Computed values

Within HISS, Hg₂Zn₂S₃Te (P3m1, No. 156) is found to have a calculated band gap of 0.00 eV.
Within PBEsol, Fe_V in zircon-type lutetium vanadate (I4₁/amd, No. 141) (1 out of 6) (remark: doubtful: two programs disagree under PBEsol) is found to have a substitution energy of 5.69 eV.